Calculated properties

| crystal | symmetry | system | theory | remark | result |
|---|---|---|---|---|---|
| NaLa₂NbO₆ (sodium lanthanum niobium oxide) | R3 | neutral Na antisite on the La site (NaLa) (site 1 of 2), supercell size: 30 atoms | PBEsol | - | total spin magnetic moment of the cell 1.996 μB; maximum atom-resolved spin moment 0.543 μB |
| Al₂MnWO₈ (aluminum manganese tungsten oxide) | Cmmm | Mg substitutional on Al (MgAl), 1 in every 4 substituted | PBEsol | - | total spin magnetic moment of the cell 5 μB; maximum atom-resolved spin moment 2.344 μB |
| ordered Mg₀.₇₅Zn₀.₂₅O | Cm | Li substitutional on Mg (LiMg) (site 1 of 3), 1 in every 12 substituted | PBEsol | - | total spin magnetic moment of the cell 0.963 μB; maximum atom-resolved spin moment 0.143 μB |
| ordered AlP₀.₅As₀.₂₅Sb₀.₂₅ | I-4 | Se substitutional on P (SeP) (site 1 of 2), 1 in every 8 substituted | optB88-vdW | doubtful | total spin magnetic moment of the cell 0.038 μB; maximum atom-resolved spin moment 0.002 μB |
| BiTaO4 | P-1 | Zn substituting for Ta (site 1 of 2), 1 in 4 | r²SCAN | - | total spin magnetic moment of the cell 1 μB; maximum atom-resolved spin moment 0.190 μB |
| Ti3VCo4 | P4/mmm | Mg substituting for Ti (14-fold site), 1 in 12 | PBEsol | doubtful | total spin magnetic moment of the cell 15.81 μB |
| WO3 | Pbcn | Ru substituting for W, 1 in 8 | r²SCAN | - | total spin magnetic moment of the cell 2 μB |
| Cl₃Cu₃H₆O₆Y | P-3m1 | Se substitutional on Cl (SeCl) (14-fold site), 1 in every 6 substituted | LDA+U | not the ground state; doubtful | total spin magnetic moment of the cell 5 μB; maximum atom-resolved spin moment 0.672 μB |